First-principles data

At the PBE+D3(BJ) level, a free-standing 2D crystal of 2H-NbS₂ (P6₃/mmc, #194) (1 monolayer) shows a mean nearest-neighbor separation of 2.471 Å, a z_max − z_min of the atomic positions of 3.132 Å and a unit cell dimension a of 3.311 Å.
At the GGA-PBEsol level, the NbO₂(001) surface (C2/m, #12) (film thickness 6.3 Å) shows a mean nearest-neighbor separation of 1.937 Å, a slab thickness between the outermost nuclei of 4.662 Å and a shortest interatomic distance of 1.869 Å.
At the GGA-PBEsol level, the (001) surface of MoFe2B4 (Immm) (18.8 Å film) shows a mean nearest-neighbor separation of 1.937 Å, a slab thickness between the outermost nuclei of 17.09 Å and a shortest interatomic distance of 1.778 Å.
According to GGA-PBEsol, the HfTiNbN₃(010) surface (Imm2, #44) (film thickness 6.5 Å) has a mean nearest-neighbor separation of 2.103 Å, a slab thickness between the outermost nuclei of 4.580 Å and a shortest interatomic distance of 2.002 Å.
According to GGA-PBE, the (100) surface of alpha-ZrSi (Pnma) (7.0 Å film) has a mean nearest-neighbor separation of 2.568 Å, a slab thickness between the outermost nuclei of 5.406 Å and a shortest interatomic distance of 2.443 Å.
At the GGA-PBE level, the face-centered cubic Co(001) surface (film thickness 8.8 Å) shows a mean nearest-neighbor separation of 2.452 Å, a slab thickness between the outermost nuclei of 6.939 Å and a shortest interatomic distance of 2.443 Å.
At the GGA-PBE level, the Ga₂Al₃As₅(11-20) surface (R3m, #160) (film thickness 4.1 Å) shows a mean nearest-neighbor separation of 2.420 Å, a slab thickness between the outermost nuclei of 2.525 Å and a shortest interatomic distance of 2.414 Å.
At the GGA-PBEsol level, the (010) surface of Mg3Se2S (Cmc21) (3.6 Å film) shows a mean nearest-neighbor separation of 2.408 Å, a slab thickness between the outermost nuclei of 1.983 Å and a shortest interatomic distance of 2.361 Å.